| crystal | functional | remark | minimum energy thermochemically required for the reaction at 0 K [eV] |
|---|---|---|---|
| Cl⁺ fragment ion production via e⁻ + NbFCl4 → NbFCl3 + Cl⁺ + 2e⁻ in the gas phase | CCSD(T)//ωB97X-D3(BJ) | not checked against measurements; some of this molecule's thresholds have a large triples correction | 15.97 |
| gas-phase dissociative ionization e⁻ + B(NH2)(NHtBu)2 → B(NH2)(NHtBu)⁺ + NHtBu + 2 e⁻ | ωB97M-V//ωB97X-D3(BJ) | not checked against measurements | 10.15 |
| NbCl5⁻ formation from gaseous NbCl5(C2H4) by electron-induced dipolar dissociation with loss of C2H4⁺ | ωB97M-V//ωB97X-D3(BJ) | not checked against measurements | 7.07 |
| gas-phase dissociative electron attachment e⁻ + V(SMe)4 → V(SMe)3 + SMe⁻ | r2SCAN-D4//ωB97X-D3(BJ) | not checked against measurements | 1.20 |